DFT results

Calculations on Cu(100) + 7.9 N/nm² (adsorbed on the bare surface) (1.01 nm² cell) with r2SCAN+rVV10 (remark: from a provisional projection) yield a ⟨ICOHP⟩ of N–Cu bonds, added N bound to 4 Cu of -3.46 eV and a ⟨ICOBI⟩(N–Cu), added N, CN_Cu = 4 of 0.41.